DFT results

[HSE06] AlCd2AgSe4 [Cm], uniaxially strained by -3% along [100]: mean atomic volume = 26.7 Å3/atom
[GAM] Sn4CuAu2 [C2/m], under an applied pressure of 2 GPa: DOS near E_F (about ±0.2 eV) = 0.331 states/eV per atom
[PBEsol] NaO2I [C2/c]: mass density = 4.672 g cm⁻³, nearest-neighbor distance averaged over all atoms = 2.026 Å, lattice parameter a = 6.657 Å, lattice parameter b = 6.578 Å, c-axis length = 6.752 Å, conventional-cell β = 119.0 degrees
[HSE06] MnSe2 (manganese diselenide) [R-3m], fixed MnS2 cell: highest spin moment of any atom = 3.507 Bohr magnetons; vs lab value: unstrained MnSe2 (pyrite, Pa-3): ordered moment 5 μB (for Mn)
[r2SCAN+rVV10] PbTe (lead telluride) [Cmcm] (remark: doubtful): hole effective mass (harmonic mean over directions) = 0.177 m_0; vs lab value: PbTe (halite, Fm-3m): hole mass 0.14 m_e (density-of-states)
[rVV10] C4O2Se4 [P21/c]: hole effective mass (harmonic mean over directions) = 2.469 m_0
[PBEsol] Pd2PtZn2O8 [C2/m]: absorption edge at α = 10 μm⁻¹ = 1.691 eV, reflectivity at 589 nm = 32.01 %, real part of the complex refractive index at 589 nm = 3.267, optical constant k at λ = 589 nm = 1.007, real part of the complex refractive index at 193 nm = 1.181
[PBEsol] orthorhombic indium monosulfide: K_0 = 33 GPa
[r2SCAN+D3(BJ)] C22Cl14 [C2/m]: formation energy from the elements = 0.01 eV atom⁻¹
[HSE06] W5MoN6 [P3m1], +2% biaxial strain in the (0001) plane: DOS near E_F (about ±0.4 eV) = 0.576 states/eV per atom
[PBEsol] Mg4SSe2Te [C2]: formation energy from the elements = -1.15 eV atom⁻¹
[PBEsol] Sc4PdPtAl2 [Pmm2], on the lattice of Y4PdPtAl2: DOS near E_F (about ±0.2 eV) = 1.095 states/eV per atom
[LDA] AlAu6La2 [P-3m1]: formation energy from the elements = -0.71 eV atom⁻¹
[HSE06] RhCs3H6 [Fm-3m]: formation energy from the elements = -0.38 eV atom⁻¹
[r2SCAN] NiAl2Cu3 [Pmmm] (remark: without LO-TO splitting): highest optical phonon frequency at Γ = 350 cm^-1
[rVV10] ReV2S6 [Cm] (remark: without LO-TO splitting): highest optical phonon frequency at Γ = 419 cm^-1
[r2SCAN] AlLiSiGeO6 [P2], +1% (010) biaxial strain: mean atomic volume = 13.9 Å3/atom
[r2SCANh] RuO4 (ruthenium tetroxide) [C2/c]: calculated E_g^dir = 3.359 eV
[PET-OMat-S (machine-learned potential)] GaZnCd4N2 [P-6m2]: wavenumber of the lowest-lying optical phonon at the Brillouin zone centre (negative if imaginary) = 11.71 cm^-1
[SevenNet-l3i5 (machine-learned potential)] Ni9Fe2Cr [P4/mmm]: K_0 = 197 GPa
[r2SCAN+D4] GaZn3Au4Ba2 [P-4m2], +4.5% (001) biaxial strain: DOS near E_F (about ±0.2 eV) = 0.347 states/eV per atom
[r2SCAN] ReAu3Cu [C2/c]: net magnetization = 0.46 μB per atom
[PBEsol] CoSmGe [P4/nmm]: DOS near E_F (about ±0.2 eV) = 3.402 states/eV per atom, spin polarization around the Fermi energy = 78.66 %, highest spin moment of any atom = 5.494 Bohr magnetons
[HSE06] GaSnNi4Ti2 [P4/mmm] (remark: doubtful: the k-mesh, or the interpolation on it, may be too coarse): DOS near E_F (about ±0.2 eV) = 0.581 states/eV per atom
[PET-MAD-S 1.6 (machine-learned potential)] Sn6SSeTe4 [Cm]: shear modulus (VRH average) = 16.46 GPa, VRH Young's modulus = 41.59 GPa, ν (Hill average) = 0.264, isotropic aggregate V_P = 2.935 km s⁻¹, transverse sound velocity v_t of the polycrystalline aggregate = 1.663 km s⁻¹, θ_D from the mean sound velocity = 175.2 K
[HSE06+D3] C2Cl16Si6 [P-1], at 3 GPa: calculated E_g = 5.80 eV
[mBJ] CuS2O7 [P-1]: highest spin moment of any atom = 0.882 Bohr magnetons
[OFR2] 15R-silicon carbide, uniaxially strained by +0.8% along [1-100]: hole effective mass (harmonic mean over directions) = 0.732 m_0; vs lab value: unstrained SiC (α, hexagonal, P63mc): hole mass 1 m_e
[r2SCAN] Zn2Hg2MgTe5 [R3m], R3m ordering, 21% unlike pairs: mass density = 6.131 g cm⁻³, nearest-neighbor distance averaged over all atoms = 2.727 Å, lattice parameter a = 4.504 Å, c-axis length = 110.5 Å
[HSE06+D3] C6H10S2 [P21/c], -0.75% (001) biaxial strain: lattice parameter a = 5.216 Å, lattice parameter b = 13.74 Å, c-axis length = 11.54 Å, mass density = 1.259 g cm⁻³, nearest-neighbor distance averaged over all atoms = 1.169 Å, d_min(C–first shell) = 1.082 Å
[HSE06] CuW2Ta2 [I4/mmm]: formation energy from the elements = 0.08 eV atom⁻¹
[HSE06] Mn2LaSiN [Cmcm] (remark: doubtful: the k-points may have missed a band edge, or a crossing of bands): calculated E_g^dir = 0.172 eV